Calculated properties

formula; case; theory; remark; q(EF = E_VBM), 4H-SiC [e]; stable charge state for EF at the 4H-SiC conduction band minimum [e]
substitutional Sb on a threefold-coordinated Si site with three C neighbors near the 4H-SiC/SiO2 interface (polar faces); at a depth of 0.8 Å in 4H-SiC, measured from interface 1 between its Si face (0001) and SiO2; HSE06; "one site in one model; shallow levels aren't counted"; 1; 0.00